Computed values

Task: estimate the VASP (r2SCAN) with the Fermi model result for the Si junction formed from a 45 nm layer with 1×10²¹ cm⁻³ P over a background of 2×10¹⁷ cm⁻³ B by a 80 s drive-in at 950 °C with the interstitial density multiplied by 2.
Answer: drive-in 75.1 nm, sheet resistance 102 Ω/sq, slope at the junction 3.58 nm/decade and active dopant at the surface 12.3 10¹⁹ cm⁻³

Task: estimate the DFT code (PBEsol) result for Si:As (30 nm, 1×10²¹ cm⁻³) on Si:B (1×10¹⁸ cm⁻³) annealed 0.04 s at 1250 °C with interstitial ratio CI/CI* = 0.8.
Answer: drive-in 6.39 nm, sheet resistance 184 Ω/sq, slope at the junction 0.718 nm/decade and active dopant at the surface 22.0 10¹⁹ cm⁻³

Task: estimate the VASP (LDA) result for 22-nm-thick silicon with 5×10²⁰ P atoms/cm³ on a wafer with 1×10¹⁸ In atoms/cm³ following heat treatment at 1250 °C for 0.0018 s.
Answer: drive-in 7.19 nm, sheet resistance 202 Ω/sq, slope at the junction 0.937 nm/decade and active dopant at the surface 39.6 10¹⁹ cm⁻³